Simulation summary

Formula; Space group; Theory; Result
TaRu₃; #221; SevenNet-0 (machine-learned potential); E_form -0.20 eV/atom
CuF; #216; PBEsol; average Fermi velocity 1.126 10⁵ m/s